Computed values

compound; space group; case; functional; remark; result
D019 Fe3Ga; -; Cu_Fe, sublattice concentration 1/18; HSE06; -; "density of states within about 0.4 eV of the Fermi energy 0.349 states/eV per atom; spin polarization near the Fermi level -37.61 %; M_tot per cell 45.85 Bohr magnetons; maximum local spin moment 2.941 Bohr magnetons"
tetragonal Nb2MoSi2; #127; -; HISS; -; density of states within about 0.4 eV of the Fermi energy 0.427 states/eV per atom
rhombohedral Mo2PtAl9; #146; -; HSE06; -; density of states within about 0.4 eV of the Fermi energy 0.307 states/eV per atom
rhombohedral La2AsTe; #160; Br_Te, sublattice concentration 1/13; HSE06; -; density of states within about 0.4 eV of the Fermi energy 0.446 states/eV per atom
monoclinic LaAg6Al6; #12; neutral V_Al (site 2 of 2), 26-atom host supercell; HSE06; -; density of states within about 0.4 eV of the Fermi energy 0.281 states/eV per atom
AgCu2; Cm; -; r2SCAN; -; density of states within about 0.4 eV of the Fermi energy 0.284 states/eV per atom
monoclinic Y6AsSe5; #12; -; WC; -; density of states within about 0.4 eV of the Fermi energy 0.434 states/eV per atom
tetragonal CoNi2Cu; #123; -; SOGGA; -; "density of states within about 0.4 eV of the Fermi energy 1.013 states/eV per atom; spin polarization near the Fermi level -56.53 %; maximum local spin moment 1.691 Bohr magnetons"
trigonal Ti3TaAl2C2; #156; B_C (next to 6 Ti), doped with 12.5% boron; rev-vdW-DF2; -; density of states within about 0.4 eV of the Fermi energy 0.410 states/eV per atom
tetragonal La2Au4CuGa3; #115; Pd_Au (site 3 of 3), doped with 5% palladium; HSE06; -; density of states within about 0.4 eV of the Fermi energy 0.435 states/eV per atom
L12 TiPd3; Pm-3m; Ta substituting for Ti, 1 in 8; HSE12s; doubtful; density of states within about 0.4 eV of the Fermi energy 0.722 states/eV per atom
monoclinic Zr8C3N2; #12; -; r2SCAN; -; density of states within about 0.4 eV of the Fermi energy 0.392 states/eV per atom
tetragonal TaPd; #129; -; LDA; -; density of states within about 0.4 eV of the Fermi energy 0.632 states/eV per atom
tetragonal TaCuAl6; #123; neutral O_i, 32-atom host supercell; PBEsol; -; density of states within about 0.4 eV of the Fermi energy 0.460 states/eV per atom
monoclinic Mo2V2S3Se5; #6; -; r²SCAN+D3(BJ); -; density of states within about 0.4 eV of the Fermi energy 0.491 states/eV per atom
Zr2Pd3NiAl2; P3m1; -; r2SCAN; -; density of states within about 0.4 eV of the Fermi energy 0.543 states/eV per atom